Computed values

dissociation of adsorbed MoOI2 into adsorbed MoI2 and O on Mo(321) / rev-vdW-DF2 (remark: this method puts whole depositions too far uphill; a bond is so stretched that an adsorbate may be little more than its pieces) / reaction energy E_rxn, non-interacting separate adsorbates: -0.27 eV
bare Ru(0001) surface, reaction [C6H15O3Si]* + HfI4 → I* + [C6H15O3Si]HfI3* at a full inhibitor layer of trimethoxy(propyl)silane (bound by Si(nPr)(OMe)3 → SiC6H15O3* + ½ H2; 1.9 per nm²), 1.57 nm² cell / r²SCAN+rVV10 (remark: not checked against measurements; other bonds change too) / reaction energy to the adsorbed products, relative to the separated reactants: -3.06 eV